DFT results

[r2SCAN+rVV10] IORb₃ [P6₃/mmc]: Pugh ratio (K/G) = 1.79, v_l = 2.79 km/s, shear wave velocity = 1.58 km/s, average elastic wave velocity v_m = 1.75 km/s, θ_Debye = 161 K, κ_L,min = 0.31 W/(m K)
[r2SCAN] Y4N2Se2S [C2/m]: Pugh ratio (K/G) = 1.77, v_l = 5.33 km/s, shear wave velocity = 3.02 km/s, average elastic wave velocity v_m = 3.36 km/s, θ_Debye = 356 K, κ_L,min = 0.80 W/(m K)
[r2SCAN] As₈AuNi₃ [R3̄] (remark: metallic, and in good metals electrons carry most of the heat): Pugh ratio (K/G) = 1.64, v_l = 5.22 km/s, shear wave velocity = 3.03 km/s, average elastic wave velocity v_m = 3.36 km/s, θ_Debye = 391 K, κ_L,min = 0.96 W/(m K)
[r2SCAN] MgO₆P₂ [C2/c]: Pugh ratio (K/G) = 1.47, v_l = 6.69 km/s, shear wave velocity = 4.00 km/s, average elastic wave velocity v_m = 4.42 km/s, θ_Debye = 579 K, κ_L,min = 1.6 W/(m K)
[r2SCAN] F₇K₃Si [P4/mbm]: Pugh ratio (K/G) = 1.97, v_l = 4.57 km/s, shear wave velocity = 2.51 km/s, average elastic wave velocity v_m = 2.80 km/s, θ_Debye = 341 K, κ_L,min = 0.89 W/(m K)
[r2SCAN+U] BaMoO₆Sb [P312]: Pugh ratio (K/G) = 2.47, v_l = 5.12 km/s, shear wave velocity = 2.63 km/s, average elastic wave velocity v_m = 2.94 km/s, θ_Debye = 350 K, κ_L,min = 0.92 W/(m K)
[r2SCAN] Pt2CuSn [I4/mmm] (remark: metallic, and in good metals electrons carry most of the heat): Pugh ratio (K/G) = 3.39, v_l = 4.22 km/s, shear wave velocity = 1.94 km/s, average elastic wave velocity v_m = 2.19 km/s, θ_Debye = 261 K, κ_L,min = 0.72 W/(m K)
[r2SCAN] CoFr₂H₆Na [P3̄m1]: Pugh ratio (K/G) = 1.64, v_l = 2.24 km/s, shear wave velocity = 1.30 km/s, average elastic wave velocity v_m = 1.44 km/s, θ_Debye = 162 K, κ_L,min = 0.38 W/(m K)
[r2SCAN] CaIn₃Pd [I4mm] (remark: metallic, and in good metals electrons carry most of the heat): Pugh ratio (K/G) = 3.48, v_l = 3.53 km/s, shear wave velocity = 1.61 km/s, average elastic wave velocity v_m = 1.81 km/s, θ_Debye = 186 K, κ_L,min = 0.44 W/(m K)
[r2SCAN] InRhSc₄Zn₂ [R3̄m] (remark: metallic, and in good metals electrons carry most of the heat): Pugh ratio (K/G) = 2.13, v_l = 5.07 km/s, shear wave velocity = 2.73 km/s, average elastic wave velocity v_m = 3.04 km/s, θ_Debye = 340 K, κ_L,min = 0.82 W/(m K)
[r2SCAN+U] Cl₂OU [Pbam]: Pugh ratio (K/G) = 1.92, v_l = 3.10 km/s, shear wave velocity = 1.72 km/s, average elastic wave velocity v_m = 1.91 km/s, θ_Debye = 200 K, κ_L,min = 0.45 W/(m K)
[r2SCAN+U] FMgMn₅O₇ [R3m]: Pugh ratio (K/G) = 2.85, v_l = 6.89 km/s, shear wave velocity = 3.37 km/s, average elastic wave velocity v_m = 3.79 km/s, θ_Debye = 500 K, κ_L,min = 1.5 W/(m K)
[r2SCAN] Al₂Ti₃Zn₄ [C2/m] (remark: metallic, and in good metals electrons carry most of the heat): Pugh ratio (K/G) = 1.35, v_l = 6.51 km/s, shear wave velocity = 3.97 km/s, average elastic wave velocity v_m = 4.39 km/s, θ_Debye = 527 K, κ_L,min = 1.3 W/(m K)
[r2SCAN] Sr3Te2O9 [P63/mmc]: Pugh ratio (K/G) = 2.50, v_l = 4.67 km/s, shear wave velocity = 2.39 km/s, average elastic wave velocity v_m = 2.67 km/s, θ_Debye = 331 K, κ_L,min = 0.91 W/(m K)
[r2SCAN] antiperovskite AgMn₃N (remark: metallic, and in good metals electrons carry most of the heat): Pugh ratio (K/G) = 1.50, v_l = 5.87 km/s, shear wave velocity = 3.49 km/s, average elastic wave velocity v_m = 3.86 km/s, θ_Debye = 489 K, κ_L,min = 1.3 W/(m K)
[r2SCAN] LaTiRh2Al [I-4m2] (remark: metallic, and in good metals electrons carry most of the heat): Pugh ratio (K/G) = 11.5, v_l = 4.24 km/s, shear wave velocity = 1.18 km/s, average elastic wave velocity v_m = 1.35 km/s, θ_Debye = 150 K, κ_L,min = 0.51 W/(m K)
[r2SCAN] LaCuMg2Se4 [Cmcm]: Pugh ratio (K/G) = 2.34, v_l = 4.45 km/s, shear wave velocity = 2.32 km/s, average elastic wave velocity v_m = 2.60 km/s, θ_Debye = 275 K, κ_L,min = 0.64 W/(m K)
[r2SCAN+rVV10] CrHfTe₄ [P2/m] (remark: metallic, and in good metals electrons carry most of the heat): Pugh ratio (K/G) = 2.02, v_l = 2.74 km/s, shear wave velocity = 1.50 km/s, average elastic wave velocity v_m = 1.67 km/s, θ_Debye = 163 K, κ_L,min = 0.34 W/(m K)
[r2SCAN+rVV10] Bi₃Se₂Te₂ [C2/m] (remark: metallic, and in good metals electrons carry most of the heat): Pugh ratio (K/G) = 4.01, v_l = 2.33 km/s, shear wave velocity = 1.01 km/s, average elastic wave velocity v_m = 1.14 km/s, θ_Debye = 104 K, κ_L,min = 0.23 W/(m K)
[r2SCAN] IrNi₃ [Cmmm] (remark: metallic, and in good metals electrons carry most of the heat): Pugh ratio (K/G) = 2.04, v_l = 5.58 km/s, shear wave velocity = 3.04 km/s, average elastic wave velocity v_m = 3.39 km/s, θ_Debye = 444 K, κ_L,min = 1.3 W/(m K)
[r2SCAN+rVV10] BaMnSnSe4 [Fdd2]: Pugh ratio (K/G) = 2.14, v_l = 3.27 km/s, shear wave velocity = 1.75 km/s, average elastic wave velocity v_m = 1.96 km/s, θ_Debye = 187 K, κ_L,min = 0.39 W/(m K)
[r2SCAN] CGeHfNb [P3̄m1] (remark: metallic, and in good metals electrons carry most of the heat): Pugh ratio (K/G) = 1.72, v_l = 5.76 km/s, shear wave velocity = 3.30 km/s, average elastic wave velocity v_m = 3.67 km/s, θ_Debye = 442 K, κ_L,min = 1.1 W/(m K)
[r2SCAN] LiMoO2(AsO4) [Pna21]: Pugh ratio (K/G) = 1.42, v_l = 5.71 km/s, shear wave velocity = 3.44 km/s, average elastic wave velocity v_m = 3.80 km/s, θ_Debye = 503 K, κ_L,min = 1.4 W/(m K)
[r2SCAN] In₃Sr₃Zn₂ [Cmcm] (remark: metallic, and in good metals electrons carry most of the heat): Pugh ratio (K/G) = 1.73, v_l = 3.53 km/s, shear wave velocity = 2.01 km/s, average elastic wave velocity v_m = 2.24 km/s, θ_Debye = 217 K, κ_L,min = 0.45 W/(m K)
[r2SCAN] Ba₈Bi₄O₁₇ [P1]: Pugh ratio (K/G) = 2.42, v_l = 4.20 km/s, shear wave velocity = 2.17 km/s, average elastic wave velocity v_m = 2.43 km/s, θ_Debye = 274 K, κ_L,min = 0.68 W/(m K)
[r2SCAN] In₂IrSn [Cmcm] (remark: metallic, and in good metals electrons carry most of the heat): Pugh ratio (K/G) = 2.84, v_l = 3.73 km/s, shear wave velocity = 1.83 km/s, average elastic wave velocity v_m = 2.05 km/s, θ_Debye = 221 K, κ_L,min = 0.54 W/(m K)
[r2SCAN+rVV10] Se₅SiY₅ [C2/m] (remark: metallic, and in good metals electrons carry most of the heat): Pugh ratio (K/G) = 1.52, v_l = 5.00 km/s, shear wave velocity = 2.96 km/s, average elastic wave velocity v_m = 3.28 km/s, θ_Debye = 329 K, κ_L,min = 0.69 W/(m K)
[r2SCAN+U] KMoO₇P₂ [P2₁/c]: Pugh ratio (K/G) = 1.50, v_l = 5.47 km/s, shear wave velocity = 3.25 km/s, average elastic wave velocity v_m = 3.60 km/s, θ_Debye = 443 K, κ_L,min = 1.1 W/(m K)
[r2SCAN+rVV10] C₆H₂O₂F₄ [P2₁/c]: Pugh ratio (K/G) = 2.90, v_l = 3.58 km/s, shear wave velocity = 1.74 km/s, average elastic wave velocity v_m = 1.96 km/s, θ_Debye = 269 K, κ_L,min = 0.84 W/(m K)
[r2SCAN+rVV10] In₆IrSb₂ [P6̄2m] (remark: metallic, and in good metals electrons carry most of the heat): Pugh ratio (K/G) = 8.03, v_l = 3.01 km/s, shear wave velocity = 0.98 km/s, average elastic wave velocity v_m = 1.12 km/s, θ_Debye = 115 K, κ_L,min = 0.33 W/(m K)
[r2SCAN] CrPdPtRh [P4mm] (remark: metallic, and in good metals electrons carry most of the heat): Pugh ratio (K/G) = 2.05, v_l = 5.13 km/s, shear wave velocity = 2.79 km/s, average elastic wave velocity v_m = 3.11 km/s, θ_Debye = 382 K, κ_L,min = 1.0 W/(m K)
[r2SCAN] MgPd4PtSb [P4/mmm] (remark: metallic, and in good metals electrons carry most of the heat): Pugh ratio (K/G) = 2.71, v_l = 4.54 km/s, shear wave velocity = 2.26 km/s, average elastic wave velocity v_m = 2.53 km/s, θ_Debye = 294 K, κ_L,min = 0.77 W/(m K)